DFT results

Ca3MgO4 [Cmmm], +1.6% uniaxial strain along [001] | rigid-ion Morse (force field) | energy relative to the unstrained cell: 1.418 meV/atom | uniaxial stress, positive in tension: 2.222 GPa
CaLaPt<sub>4</sub> [Immm, No. 71] | rMS-RPBEl | volume: 22 Å³/atom
Ga5As4Sb [I-4m2] | PET-OMAD-S (machine-learned potential) | volume: 24 Å³/atom
GeO<sub>4</sub>Si [Cmmm, No. 65] | DFT-PBEsol | volume: 9 Å³/atom
Mg4TaNbN6 [Cm], +1.6% biaxial strain in the (100) plane | DFT-PBEsol | volume: 13 Å³/atom
ClPSr<sub>2</sub> [R-3m, No. 166] | HSE06@PBE | computed smallest direct gap: 2.364 eV
TiRh2Al3 [P4/mmm], +1.5% biaxial strain in the (001) plane, other dimensions held | DFT-HSE06 | density of states within about 0.2 eV of the Fermi level: 0.295 states/eV per atom | energy relative to the unstrained cell: 7.758 meV/atom | mean in-plane stress, positive in tension: 5.697 GPa
AsAuBa<sub>2</sub> [R-3m, No. 166] | DFT-r2SCAN | mean electron mass: 0.31 m_e
Ca<sub>2</sub>LaO<sub>6</sub>Ta [R-3, No. 148], -1.6% biaxial strain in the (0001) plane | DFT-r2SCAN (remark: without LO-TO splitting) | top optical phonon: 783 cm-1
MoNNb [Pmn2<sub>1</sub>, No. 31] | DFT (LDA) (remark: doubtful: it includes the strain energy of another functional's geometry) | energy of formation: -0.9 eV/atom
CuSe<sub>3</sub>SrY [Cmcm, No. 63] | DFT-PBEsol | lowest optical phonon at the zone centre (negative if imaginary): 44.58 cm⁻¹
Ag<sub>3</sub>Au<sub>5</sub> [Amm2, No. 38] | DFT-HSE06 | volume: 18 Å³/atom
Cd<sub>2</sub>HgMgSSe<sub>3</sub> [Pm, No. 6] | DFT-PBEsol | bulk modulus: 52 GPa
ScLa2Y [P4/mmm] | DFT-HSE06 (remark: doubtful: the cell is unstable against strain in DFT) | bulk modulus: 36 GPa
Br<sub>2</sub>Cl<sub>4</sub>PdSe<sub>2</sub> [P-1, No. 2], at 2 GPa | r2SCAN+D3(BJ) | computed smallest direct gap: 1.766 eV
S<sub>2</sub>Se<sub>2</sub>Sn<sub>5</sub>Te [R3m, No. 160], +1.2% biaxial strain in the (10-10) plane | PET-OMat-S (machine-learned potential) | lowest optical phonon at the zone centre (negative if imaginary): 25.94 cm⁻¹